DFT results

tetragonal Nb3Ru4Ir (I4/mmm) by r²SCAN+SOC => density of states N(E) averaged over approximately EF ± 0.2 eV 0.985 states/eV per atom
tetragonal YRhSi (P4/nmm) by PBEsol+U => density of states N(E) averaged over approximately EF ± 0.2 eV 0.644 states/eV per atom